First-principles data

formula & symmetry & theory & remark & ΔH_mix relative to Ta6Nb (R-3) and V6Nb (R-3) [meV atom⁻¹] \\
\hline
rhombohedral intermetallic Ta3V3Nb & #148 & r2SCAN+SOC & doubtful: it includes the strain energy of another functional's geometry & 9.977 \\